DFT results

ScCrO3 [Pnma]
functional: r2SCAN+U
highest mode slope: 3.6 cm-1/GPa
highest mode Gruneisen parameter: 1.06
least Gruneisen parameter of modes from 50 cm-1: -0.5
bulk modulus: 212 GPa

monoclinic Sr2GeS4 [P21/m], electrons
functional: HSE06 with spin–orbit coupling
Seebeck coefficient at 300 K (doping 1e+18 per cm³): -503 μV/K
Seebeck coefficient at 300 K (doping 1e+19 per cm³): -311 μV/K
Seebeck coefficient at 300 K (doping 1e+20 per cm³): -152 μV/K
Seebeck coefficient at 300 K (doping 1e+21 per cm³): -46 μV/K

tetragonal CuInGa4Se8 [P-42m]
functional: r2SCAN
Frohlich mass (hole): 1.9 m_e
Frohlich mass (electron): 0.14 m_e

rhombohedral MgCdSeS [R3m], electrons
functional: r2SCAN with spin–orbit coupling
Seebeck coefficient at 900 K (doping 1e+18 per cm³): -424 μV/K
Seebeck coefficient at 900 K (doping 1e+19 per cm³): -233 μV/K
Seebeck coefficient at 900 K (doping 1e+20 per cm³): -85 μV/K

alpha-boron
functional: r2SCAN
band gap's slope at 300 K (by vibrations at a fixed lattice): -0.21 meV/K
band gap's zero point shift (by vibrations at a fixed lattice): -192 meV
band gap's shift at 300 K (by vibrations at a fixed lattice): -217 meV

Cs2HfS3 [Cmcm], at 300 K
functional: r2SCAN+rVV10
median free path (heat carriers): 4.4 nm
median speed (heat carriers): 1.8 km/s
median lifetime (heat carriers): 1.9 ps

YbB4 [P4/mbm]
functional: r2SCAN
nearest neighbours (B–B): 1.63 Å
nearest neighbours (Yb–B): 2.71 Å

CoNiSi [Pnma]
functional: r2SCAN
rms displacement along one axis at 0 K (Co): 0.039 Å
rms displacement along one axis at 0 K (Ni): 0.039 Å
rms displacement along one axis at 0 K (Si): 0.047 Å